Calculated properties

Formula & Symmetry & Theory & Average volume per atom [A^3/atom] \\
\hline
tetragonal YScAl2N4 & P4mm & r²SCAN & 11.1 \\